First-principles data

Tl₂NiCl₃F (Immm, No. 71) by r²SCAN+U → calculated band gap 2.62 eV
Sc₆SiS₅ (C2/m, No. 12) by HSE06 → calculated band gap 0.00 eV